Calculated properties

According to MACE-MPA-0 (machine-learned potential), BaLaTe₂ (P4/mmm) (remark: without LO-TO splitting) has a highest zone-center phonon of 139 cm⁻¹. According to r²SCAN, Mg₂CdHgZn₂Te₆ (P2) (+1.2% isotropic strain within the (001) plane) (remark: without LO-TO splitting) has a highest zone-center phonon of 258 cm⁻¹.